Simulation summary

Calculations on rock-salt ScS in Fm-3m (r2SCAN structure) with HSE06 + Boltzmann transport with a constant mean free path (remark: the same calculation in r2SCAN missed its lab check) yield a Hall carrier concentration n<sub>H</sub> at 295 K (from the magnitude of the mean R<sub>H</sub>) of 3.49 ×10²² cm⁻³ and a μ<sub>H</sub>/λ at 295 K (mean free path λ in nm) of 2.08 cm² V⁻¹ s⁻¹.
Calculations on C14 Laves phase CsNa<sub>2</sub> in P6<sub>3</sub>/mmc, no. 194 (r2SCAN-relaxed structure) with r²SCAN + SOC + Boltzmann transport with a constant mean free path (remark: the same calculation in r2SCAN missed its lab check) yield a Hall carrier concentration n<sub>H</sub> at 295 K (from the magnitude of the mean R<sub>H</sub>) of 1.13 ×10²² cm⁻³ and a μ<sub>H</sub>/λ at 295 K (mean free path λ in nm) of 1.50 cm² V⁻¹ s⁻¹.
Calculations on LaNiP in P63/mmc (r2SCAN structure) with PBEsol + Boltzmann transport with a constant mean free path (remark: the same calculation in r2SCAN missed its lab check; so anisotropic that a polycrystal's value can lie far from the mean) yield a Hall carrier concentration n<sub>H</sub> at 295 K (from the magnitude of the mean R<sub>H</sub>) of 6.35 ×10²² cm⁻³ and a μ<sub>H</sub>/λ at 295 K (mean free path λ in nm) of 0.389 cm² V⁻¹ s⁻¹.
With LAK + Boltzmann transport with a constant mean free path, we obtain for Li<sub>4</sub>RhH<sub>4</sub> in I4/m, no. 87 (r2SCAN-relaxed structure) (remark: the same calculation in r2SCAN missed its lab check) a Hall carrier concentration n<sub>H</sub> at 295 K (from the magnitude of the mean R<sub>H</sub>) of 1.73 ×10²² cm⁻³ and a μ<sub>H</sub>/λ at 295 K (mean free path λ in nm) of 1.73 cm² V⁻¹ s⁻¹.
Calculations on dihafnium silicide (Hf<sub>2</sub>Si) in I4/mcm, no. 140 (r2SCAN-relaxed structure) with HSE06 + Boltzmann transport with a constant mean free path (remark: the same calculation in r2SCAN missed its lab check; so anisotropic that a polycrystal's value can lie far from the mean) yield a Hall carrier concentration n<sub>H</sub> at 295 K (from the magnitude of the mean R<sub>H</sub>) of 1.30 ×10²² cm⁻³ and a μ<sub>H</sub>/λ at 295 K (mean free path λ in nm) of 2.22 cm² V⁻¹ s⁻¹.
With HSE06 + Boltzmann transport with a constant mean free path, we obtain for L12 TaRh3 in Pm-3m (r2SCAN structure) (remark: the same calculation in r2SCAN missed its lab check) a Hall carrier concentration n<sub>H</sub> at 295 K (from the magnitude of the mean R<sub>H</sub>) of 5.27 ×10²² cm⁻³ and a μ<sub>H</sub>/λ at 295 K (mean free path λ in nm) of 1.04 cm² V⁻¹ s⁻¹.
With HSE06 + Boltzmann transport with a constant mean free path, we obtain for Cs<sub>7</sub>O in P-6m2, no. 187 (r2SCAN-relaxed structure) (remark: the same calculation in r2SCAN missed its lab check) a Hall carrier concentration n<sub>H</sub> at 295 K (from the magnitude of the mean R<sub>H</sub>) of 0.524 ×10²² cm⁻³ and a μ<sub>H</sub>/λ at 295 K (mean free path λ in nm) of 1.83 cm² V⁻¹ s⁻¹.
With HSE06 + Boltzmann transport with a constant mean free path, we obtain for α-gold monoselenide (crystal structure from r²SCAN, cell edges b, c, a in order of increasing length) (remark: the same calculation in r2SCAN missed its lab check; without dispersion, so weakly bound layers or chains may lie too far apart; its Fermi surface is small, so slight doping could change this greatly; so anisotropic that a polycrystal's value can lie far from the mean; numerically unsure, as it hardly conducts in one direction) a Hall carrier concentration n<sub>H</sub> at 295 K (from the magnitude of the mean R<sub>H</sub>) of 0.193 ×10²² cm⁻³.
With PBEsol + Boltzmann transport with a constant mean free path, we obtain for SrPb<sub>3</sub> in Pm-3m, no. 221 (r2SCAN-relaxed structure) (remark: the same calculation in r2SCAN missed its lab check; the lattice has imaginary phonons at 295 K in one or more functionals) a Hall carrier concentration n<sub>H</sub> at 295 K (from the magnitude of the mean R<sub>H</sub>) of 0.258 ×10²² cm⁻³ and a μ<sub>H</sub>/λ at 295 K (mean free path λ in nm) of 10.1 cm² V⁻¹ s⁻¹.
With r²SCAN + Boltzmann transport with a constant mean free path, we obtain for Y<sub>2</sub>CdGe<sub>2</sub> in P4/mbm, no. 127 (r2SCAN-relaxed structure) (remark: this method missed its lab check) a Hall carrier concentration n<sub>H</sub> at 295 K (from the magnitude of the mean R<sub>H</sub>) of 1.19 ×10²² cm⁻³ and a μ<sub>H</sub>/λ at 295 K (mean free path λ in nm) of 1.70 cm² V⁻¹ s⁻¹.
With r²SCAN + Boltzmann transport with a constant mean free path, we obtain for LuPd<sub>2</sub>Si in Pnma, no. 62 (crystal structure from r²SCAN, lattice constants ordered c < b < a) (remark: this method missed its lab check; the bands' parts of the mean Hall coefficient nearly cancel, so unequal scattering could change even its sign; so anisotropic that a polycrystal's value can lie far from the mean) a Hall carrier concentration n<sub>H</sub> at 295 K (from the magnitude of the mean R<sub>H</sub>) of 1.35 ×10²² cm⁻³ and a μ<sub>H</sub>/λ at 295 K (mean free path λ in nm) of 1.61 cm² V⁻¹ s⁻¹.
Calculations on HfRuSi in Ima2, no. 46 (r2SCAN-optimized geometry with lattice parameters c < a < b) with r²SCAN + Boltzmann transport with a constant mean free path (remark: this method missed its lab check; so anisotropic that a polycrystal's value can lie far from the mean) yield a Hall carrier concentration n<sub>H</sub> at 295 K (from the magnitude of the mean R<sub>H</sub>) of 1.02 ×10²² cm⁻³ and a μ<sub>H</sub>/λ at 295 K (mean free path λ in nm) of 2.02 cm² V⁻¹ s⁻¹.